Simulation summary

CoFe3 [P4/nmm]
functional: r²SCAN
Fe 3d projected DOS at the Fermi level (states/eV per Fe atom): 0.36
Co 3d projected DOS at the Fermi level (states/eV per Co atom): 0.13